Formula  Space group  System  Theory  Remark  Equilibrium activation energy of diffusion by Pd vacancies, from its most stable site (Pd-rich) [eV]  Equilibrium activation energy of diffusion by Pd vacancies, from its most stable site (Si-rich) [eV]
hexagonal palladium silicide  P-62m  platinum impurity atoms dissolved, rich limits from the elemental reference phases or the onset of spontaneous vacancy formation, neglecting secondary compound phases  r2SCAN  this method missed its lab check  2.70  1.51